DFT results

Crystal  Space group  Case  Functional  Remark  Result  experimental value
tungsten molybdenum telluride (WMoTe4)  Pmn21  -  PBE+D3(BJ)  -  lattice parameter a 3.485 Å; unit-cell edge length b 6.293 Å; lattice constant c 13.40 Å; ρ 8.933 g/cm³; nearest-neighbor distance averaged over all atoms 2.738 Å; average interlayer spacing 6.698 Å  -
Al7Te10  R32  Si substituting for Al (site 3 of 3), 1 in 14  PBEsol  -  lattice parameter a 14.41 Å; lattice constant c 17.68 Å; mean distance between the dopant and its 4 nearest neighbours 2.658 Å; relative variation of the volume per atom -0.777 %  -
GeSi9  Cm  Si-site B (BSi) (site 1 of 5), 1 in 27  PBEsol  -  lattice parameter a 6.590 Å; unit-cell edge length b 19.12 Å; lattice constant c 3.811 Å; mean distance between the dopant and its 4 nearest neighbours 2.058 Å; relative variation of the volume per atom -3.152 %  -
LiFeAs  P4/nmm  -  PBE  -  lattice parameter a 3.781 Å; lattice constant c 6.121 Å  a = 3.772, c = 6.357 Å (tetragonal)
MnFe2Ni  Pmmm  -  PBE  doubtful  lattice parameter a 2.502 Å; unit-cell edge length b 3.612 Å; lattice constant c 4.997 Å; ρ 8.288 g/cm³; nearest-neighbor distance averaged over all atoms 2.489 Å; minimum interatomic distance 2.479 Å  -
indium aluminum phosphide (InAl2P3)  Imm2  -  PBEsol  -  lattice parameter a 3.959 Å; unit-cell edge length b 11.87 Å; lattice constant c 5.602 Å  -
lead cadmium selenide (PbCd4Se5)  Imm2  -  LDA  -  lattice parameter a 4.292 Å; unit-cell edge length b 22.26 Å; lattice constant c 6.095 Å  -
beta-potassium carbonate  C2/c  C-site B (BC), 12.5% B  r2SCAN  -  lattice parameter a 5.603 Å; unit-cell edge length b 10.07 Å; lattice constant c 6.756 Å; mean distance between the dopant and its 3 nearest neighbours 1.358 Å; relative variation of the volume per atom 0.606 %  -
SrCuSb  P63/mmc  Sc substituting for Sr, 25% Sc  r2SCAN  -  lattice parameter a 4.475 Å; lattice constant c 8.423 Å; mean distance between the dopant and its 12 nearest neighbours 3.006 Å; relative variation of the volume per atom -6.945 %  -
intermetallic IrCuAl2  Cmme  Al-site Cd (CdAl) (12-fold site), under +1.2% of biaxial strain in the (010) plane (on the ordered crystal's own axes), 1 in 16  PBEsol  -  lattice parameter a 5.127 Å; unit-cell edge length b 8.089 Å; lattice constant c 5.263 Å; mean distance between the dopant and its 12 nearest neighbours 2.760 Å; relative variation of the volume per atom 1.247 %  -
hafnium titanium carbide (Hf2TiC3)  P2/m  Ti-site vanadium, 1 in 4  PBEsol  -  lattice parameter a 4.511 Å; unit-cell edge length b 4.502 Å; lattice constant c 7.117 Å; mean distance between the dopant and its 6 nearest neighbours 2.213 Å; relative variation of the volume per atom -0.845 %  -
tantalum pentoxide (Ta2O5)  Cmmm  O-site N (NO) (site 1 of 3), 1 in 20  PBEsol  -  lattice parameter a 3.844 Å; unit-cell edge length b 13.02 Å; lattice constant c 3.864 Å; mean distance between the dopant and its 2 nearest neighbours 1.989 Å; relative variation of the volume per atom -0.149 %  -